{"compound": "Ag adatom on bare GaAs(110)", "method": "r²SCAN+rVV10", "remark": "this method missed its lab check on barriers", "activation energy for adatom hopping in the second easiest direction [eV]": 0.879}